Calculated properties

At the r2SCAN+rVV10 level, a top Zr atom (originally bonded to already come out onto the surface, 6.4 Å from its site, and has 6 F) carrying 4 H (the surface has 4 F fewer) on fluorinated (-111) facet of m-ZrO2 carrying 18.0 F per square nanometre (reconstructed surface, 1.33 nm² cell) (remark: includes a rearrangement of the surface; the surface has many rebuilt forms, and lower ones may exist; the surface is metastable, as it has a lower form) shows a q_Bader(Zr) of 2.45 e, a Q_Bader(ligands, total) of -2.10 e, a Δz of the Zr atom (positive outward) of -2.96 angstrom, a bond length from the Zr atom to its nearest bonded surface atom of 2.05 angstrom and a residual coordination number of the Zr atom to the surface of 5. At the r2SCAN+rVV10 level, the added Zr atom (originally bonded to 6 F) carrying 4 CH3 (the surface has 4 F fewer) on β-ZrF4(100) carrying one extra ZrF4 formula unit (1.54 nm^2 surface supercell) shows a q_Bader(Zr) of 2.28 e, a Q_Bader(ligands, total) of -1.98 e, a Δz of the Zr atom (positive outward) of 1.18 angstrom, a bond length from the Zr atom to its nearest bonded surface atom of 2.19 angstrom and a residual coordination number of the Zr atom to the surface of 1. According to r2SCAN+rVV10, a top Zr atom (originally bonded to 6 F) carrying 2 acac (the surface has 2 F fewer) on β-ZrF4(-111) (1.80 nm² cell) has a q_Bader(Zr) of 2.78 e, a Q_Bader(ligands, total) of -1.08 e, a Δz of the Zr atom (positive outward) of 1.28 angstrom, a bond length from the Zr atom to its nearest bonded surface atom of 2.11 angstrom and a residual coordination number of the Zr atom to the surface of 3.